Computed values

## InGa₂AlAs₄ (Pmm2), biaxially strained by -1.6% in the (001) plane
GGA-PBEsol results
lowest Γ-point phonon frequency excluding acoustic modes (imaginary reported as negative): 50.11 cm⁻¹

## TiMnRhSn (F-43m), on the lattice of TiMnRhGe
r²SCAN results
avg. NN distance r_NN: 2.573 Å
avg. NN distance at the Sn site (8 neighbors): 2.573 Å

## stannite-type CuMn₂InSe₄ (I4̄2m), biaxially strained by -0.75% in the (001) plane
HSE results
volume: 25.2 Å³/atom

## ScGe₂InSe₅ (P3m1), at the lattice parameters of ScGe₂BiSe₅
DFT-LDA results
calculated bandgap energy: 0.00 eV

## Hf₂SnNbO₈ (Cmm2)
GGA-PBEsol results
formation energy from the elements: -2.80 eV per atom

## ZnHg₃S₂Se₂ (C2)
r²SCAN results
maximum zone-centre phonon frequency ω_max of the modelled cell: 286.8 cm⁻¹
ΔE_mix vs. I4̄2d Hg₂SSe and I4̄2d Zn₂SSe: 6.725 meV per atom

## Ta₂Nb₄Mo₃W₃ (Cm)
GGA-PBEsol results
formation energy from the elements: -0.08 eV per atom

## CaHfIrAl (F4̄3m)
PET-MAD-S 1.6 (machine-learned potential) results
formation energy from the elements: -0.45 eV per atom

## RhP (Cmcm)
rev-vdW-DF2 results
electronic DOS in a window of about ±0.2 eV centered on the Fermi energy: 0.586 states/eV per atom
average Fermi velocity: 3.684 10⁵ m/s

## tetragonal GeP
GGA-PBEsol results
B_0: 89 GPa

## V₂MoO₈ (Cmm2), biaxially strained by +1% in the (001) plane
mTASK results
calculated bandgap energy: 1.66 eV

## CdHg2TeSSe (P21)
PET-MAD-S 1.6 (machine-learned potential) results
formation energy from the elements: -0.38 eV per atom

## SrPd₅ (P6/mmm)
PET-OMat-S (machine-learned potential) results
lowest Γ-point phonon frequency excluding acoustic modes (imaginary reported as negative): 59.24 cm⁻¹

## In₂GaAlSb₃P (P1)
GGA-PBEsol results
remark: doubtful: the gap is so narrow that the bands may be inverted
electron effective mass m*: 0.03 m₀

## SnZnSe2 (P63mc)
r2SCAN+rVV10 results
remark: without LO-TO splitting
ω_max(Γ): 232 cm⁻¹

## MoAg₂Cu (I4/mmm), at the lattice parameters of MoRh₂Cu
GGA-PBEsol results
electronic DOS in a window of about ±0.2 eV centered on the Fermi energy: 0.874 states/eV per atom
average Fermi velocity: 2.466 10⁵ m/s
orientationally averaged unscreened plasma frequency: 3.504 eV
bare in-plane plasma frequency ω_p,ab: 3.591 eV
ħω_p,c: 3.322 eV
mean ρ_0 × λ over crystal directions: 12.25 10⁻¹⁶ Ω m²